Formula; System; Method; Remark; Infrared intensity (per cell, field normal to the surface) [km/mol]
α-cristobalite SiO₂(101) slab bearing 4.9 single silanols (≡Si-OH) per square nanometer of surface; "band of the bend of OH bonded to Ge (the lower in wavenumber of 2 such; one mode per cell) at the reacting site after the step Ge-O-H* + Hf(NMe2)4 → Ge-O-Hf(NMe2)3* + HNMe2 (earlier: GeCl4 binds at O-H and loses Cl as HCl, then H2O replaces the grafted group's Cl with OH, releasing HCl (three times)), simulation cell of 1.6 nm²"; DFT-PBEsol; "not checked against measurements; the product may have lower forms"; 0.7